DD-RSH-CAM predicts that a N_i center in alpha-aluminum fluoride (space group R-3c) (remark: the guest may have taken a host atom's site) has a distance from the N atom to its nearest neighbour, F (charge +3) of 1.32 Å and a distance from the N atom to its nearest neighbour, Al (charge -3) of 1.78 Å.
PBE0-D3(BJ)//ωB97X-D3(BJ) gives the gas-phase dissociation AsOBr3 → AsOBr2 + Br (remark: not checked against measurements) a bond dissociation energy at 0 K of 2.19 eV.